{"formula": "Ba-Bi compound BaBi", "sg": "C2/m, No. 12", "xc": "r²SCAN+rVV10", "cell volume per atom [Å³/atom]": 42}
{"formula": "hafnium titanium silver germanide (HfTiAg₂Ge₄)", "sg": "P4mm, No. 99", "xc": "r2SCAN", "cell volume per atom [Å³/atom]": 17}
{"formula": "Ca-Cu-Ga compound Ca₃Cu₈Ga₃", "sg": "C2/m, No. 12", "xc": "r2SCAN", "cell volume per atom [Å³/atom]": 16}
{"formula": "Sr-Ca-Zn compound SrCa₄Zn₅", "sg": "P4/mmm, No. 123", "xc": "r2SCAN", "cell volume per atom [Å³/atom]": 25}
{"formula": "aluminum chromium fluoride (AlCrF₆)", "sg": "Fm3̄m, No. 225", "xc": "r²SCAN+U", "cell volume per atom [Å³/atom]": 13}
{"formula": "Pt-Cu-Ga compound Pt₂CuGa", "sg": "I4/mmm, No. 139", "xc": "r2SCAN", "cell volume per atom [Å³/atom]": 14}
{"formula": "Sc-Cu-Ga compound Sc₃Cu₂Ga", "sg": "P3̄m1, No. 164", "xc": "r2SCAN", "cell volume per atom [Å³/atom]": 18}
{"formula": "scandium zirconium copper silicide (ScZr₂Cu₄Si₄)", "sg": "Immm, No. 71", "xc": "r2SCAN", "cell volume per atom [Å³/atom]": 15}
{"formula": "SrNiGe2Si", "sg": "I4mm", "xc": "r2SCAN", "cell volume per atom [Å³/atom]": 18}
{"formula": "In2AlN3", "sg": "Cmc21", "xc": "r2SCAN", "cell volume per atom [Å³/atom]": 14}
{"formula": "C11H10N4", "sg": "P-1", "xc": "r²SCAN+rVV10", "cell volume per atom [Å³/atom]": 9}
{"formula": "Nb5Mo4Rh", "sg": "P4/mmm", "xc": "r2SCAN", "cell volume per atom [Å³/atom]": 17}
{"formula": "Ta2CoSi2", "sg": "C2/m", "xc": "r2SCAN", "cell volume per atom [Å³/atom]": 14}
{"formula": "Sr-Ni-In compound SrNi₂In₉", "sg": "P6/mmm, No. 191", "xc": "r2SCAN", "cell volume per atom [Å³/atom]": 24}
{"formula": "Li3In3CrCl8", "sg": "C2/m", "xc": "r²SCAN+U", "cell volume per atom [Å³/atom]": 24}
{"formula": "titanium tungsten carbide (TiWC)", "sg": "P2₁/c, No. 14", "xc": "r2SCAN", "cell volume per atom [Å³/atom]": 12}
{"formula": "calcium bismuth fluoride (Ca₂BiF)", "sg": "P4/nmm, No. 129", "xc": "r2SCAN", "cell volume per atom [Å³/atom]": 24}
{"formula": "cesium copper arsenide (Cs₂CuAs)", "sg": "Cmcm, No. 63", "xc": "r²SCAN+rVV10", "cell volume per atom [Å³/atom]": 34}
{"formula": "yttrium copper gold silicide (Y₂CuAuSi₂)", "sg": "P6̄m2, No. 187", "xc": "r2SCAN", "cell volume per atom [Å³/atom]": 20}
{"formula": "Sc-Ir-In compound Sc₅Ir₄In", "sg": "P4/mmm, No. 123", "xc": "r2SCAN", "cell volume per atom [Å³/atom]": 18}
{"formula": "Ag3(SO4)Cl", "sg": "P-43m", "xc": "r2SCAN", "cell volume per atom [Å³/atom]": 16}
{"formula": "Ni-Pt compound NiPt₃", "sg": "Imm2, No. 44", "xc": "r2SCAN", "cell volume per atom [Å³/atom]": 14}
{"formula": "YRh2PtB", "sg": "P4/mmm", "xc": "r2SCAN", "cell volume per atom [Å³/atom]": 15}
{"formula": "magnesium neptunium oxide (MgNpO₄)", "sg": "Cmmm, No. 65", "xc": "r2SCAN", "cell volume per atom [Å³/atom]": 12}